DFT results

Task: estimate the LDA result for Hf2ReS3Se2Te in Cm (remark: doubtful: it includes the strain energy of another functional's geometry).
Answer: enthalpy of formation -1.04 eV per atom

Q: What does HSE give for K2Cr3O10 in P21/c?
A: The theoretical widest band gap in the vicinity of the Fermi level is 3.397 eV and the theoretical electronic gap between occupied and empty levels is 3.397 eV.

Task: estimate the r²SCAN result for a neutral Ti vacancy (site 1 of 2) in Ti2PdSi2 in C2/m (30-atom cell).
Answer: average DOS within approximately ±0.4 eV of the Fermi level 0.568 states/eV per atom

Task: estimate the MACE-MPA-0 (machine-learned potential) result for a neutral Si-on-Ge antisite (Si_{Ge}) (next to 2 Ge and 2 Sn) in orthorhombic SnGe₂Si₄ in Imm2 (supercell size: 28 atoms, reference: pure elements).
Answer: formation enthalpy 0.09 eV

Task: estimate the r²SCAN result for calcite-type InBO₃.
Answer: enthalpy of formation -2.31 eV per atom

Task: estimate the GGA-PBEsol result for rhombohedral SrIn₂P₂ in R-3m (remark: without LO-TO splitting).
Answer: highest-frequency Γ mode without LO–TO splitting 271 1/cm

Task: estimate the r²SCAN result for a Sb-on-Ge substitution (Sb_{Ge}) (next to 2 Ge and 2 Sn) in tetragonal Sn₃Ge₅ in P-4m2 (on 1 of 20 sublattice sites).
Answer: a-axis length 4.294 Å, length of lattice vector c 12.10 Å, ⟨d_NN⟩ (dopant site, 4-fold coordination) 2.771 Å and volume change per atom 2.188 %

Q: What does r²SCAN give for a neutral Al vacancy (V_{Al}) (next to 1 Ag, 8 Al, 1 Cu and 2 W) in trigonal W₂AgCuAl₈ in P312 (cell size N_atoms = 36)?
A: The mean radial shift ⟨Δr⟩ of the defect's first neighbours (negative if inward) is -0.058 Å and the largest displacement of a host atom is 0.296 Å.

Q: What does HSE give for the tetragonal LaCu₂GaGe(100) surface in P4/nmm (6.3 Å thick film) (remark: doubtful)?
A: The average DOS within approximately ±0.2 eV of the Fermi level is 0.425 states/eV per atom.

Task: estimate the HSE12 result for the tetragonal BaIr₄Ge₆(001) surface in I-42m (9.0 Å thick film).
Answer: theoretical energy band gap 0.00 eV

Q: What does GGA-PBEsol give for orthorhombic InAuZrTe₃ in Cmcm?
A: The theoretical energy band gap is 0.00 eV.

Task: estimate the HSE result for a sheet of GeAsSe.
Answer: ionization potential (IP) 5.37 eV

Task: estimate the LDA result for a Hg-on-Al substitution (Hg_{Al}) (next to 2 Ni and 6 Ru) in rhombohedral Ru₆NiAl₇ in R-3 (on 1 of 14 sublattice sites) (remark: doubtful: it includes the strain energy of another functional's geometry).
Answer: substitutional energy 3.05 eV

Q: What does SevenNet-0+D3(BJ) (machine-learned potential) give for a neutral Ga-on-As antisite (Ga_{As}) (site 1 of 4) in monoclinic Ga₆AlAs₇ in C2 (supercell size: 56 atoms, reference: pure elements)?
A: The formation enthalpy is 1.46 eV.

Task: estimate the HSEsol result for the orthorhombic SrCrMn₂F₈(100) surface in Cmmm (7.0 Å thick film) (remark: not the ground state).
Answer: theoretical energy band gap 2.38 eV

Q: What does r²SCAN+D3(BJ) give for monoclinic HfZr₄PtS₁₂ in C2/m (remark: doubtful)?
A: The m_h* (harmonic average over directions) is 0.955 m0.

Q: What does GGA-PBEsol give for Ba2Sr3SnS6 in C2 (remark: doubtful)?
A: The effective mass of electrons is 0.44 m0.

Task: estimate the HSE result for Mn3Cr8Si5 in Pm-3m.
Answer: total magnetic moment per atom 1.19 Bohr magnetons per atom

Task: estimate the WC result for an As-on-Co substitution (As_{Co}) (6-fold site) in cubic Ti₄Co₇Ge₆ in Im-3m (on 1 of 14 sublattice sites).
Answer: average DOS within approximately ±0.4 eV of the Fermi level 0.909 states/eV per atom and largest on-site spin moment 0.000 μB

Q: What does optB88-vdW give for trigonal Pd₂Ge in P31m?
A: The average DOS within approximately ±0.4 eV of the Fermi level is 0.251 states/eV per atom.

Task: estimate the GGA-PBEsol result for the tetragonal Ru₂CoAl₂(001) surface in I4/mmm (7.0 Å thick film) (remark: doubtful).
Answer: spin-orbit-induced magnetic anisotropy energy (positive for an easy axis) 0.089 meV/atom and magnetocrystalline anisotropy energy per unit film area (positive for an easy axis) 0.762 mJ/m²

Task: estimate the GGA-PBEsol result for the rhombohedral Co(0001) surface in R-3m (6.7 Å thick film).
Answer: average DOS within approximately ±0.2 eV of the Fermi level 1.170 states/eV per atom and largest on-site spin moment 1.882 μB

Q: What does GGA-PBEsol give for monoclinic Mg₃Sc₂Co₂ in P2/m?
A: The average DOS within approximately ±0.4 eV of the Fermi level is 0.770 states/eV per atom.

Task: estimate the GGA-PBEsol result for a neutral Ba vacancy (V_{Ba}) in tetragonal Ba₂Ag₄Bi₃Sb in P-4m2 (supercell size: 30 atoms, reference: pure elements).
Answer: formation enthalpy 3.73 eV

Task: estimate the GGA-PBEsol result for an In-on-Si substitution (In_{Si}) in orthorhombic NiSi in Pmmn (on 1 of 16 sublattice sites).
Answer: average DOS within approximately ±0.4 eV of the Fermi level 0.269 states/eV per atom

Q: What does GAM give for the (11-20) surface of TiMo2RuN4 in P-3m1 (7.1 Å film)?
A: The workfunction is 3.98 eV.

Q: What does GGA-PBEsol give for neutral B at an interstitial site (Bᵢ) in tetragonal Mo₂CoNi in I4/mmm (cell size N_atoms = 32)?
A: The average DOS within approximately ±0.4 eV of the Fermi level is 0.949 states/eV per atom, the degree of spin polarisation around E_F is 0.33 %, the net spin magnetic moment per cell is 2.394 μB and the largest on-site spin moment is 0.575 μB.

Q: What does HSE give for a neutral O vacancy (V_{O}) (site 4 of 4) in orthorhombic BaPbTi₂O₆ in Amm2 (cell size N_atoms = 30)?
A: The theoretical widest band gap in the vicinity of the Fermi level is 2.272 eV and the theoretical electronic gap between occupied and empty levels is 0.748 eV.

Q: What does HSE give for the hexagonal LiCaSn(11-20) surface in P-6m2 (4.9 Å thick film) (remark: doubtful: it includes the strain energy of another functional's geometry)?
A: The surface energy σ is 0.71 J/m².

Q: What does GGA-PBEsol give for orthorhombic Cd₂Sn₂AsP₃ in Fmm2?
A: The mixing energy relative to CdSnAs₂ and CdSnP₂ in the P-4m2 structure is 2.193 meV/atom.

Q: What does r²SCAN give for orthorhombic MgAsP in Pna2₁?
A: The K_0 is 53 GPa.

Task: estimate the r²SCAN result for an Al-on-Cd substitution (Al_{Cd}) in orthorhombic Mg₂CdZnTe₄ in Amm2 (on 1 of 4 sublattice sites) (remark: doubtful).
Answer: substitutional energy 1.21 eV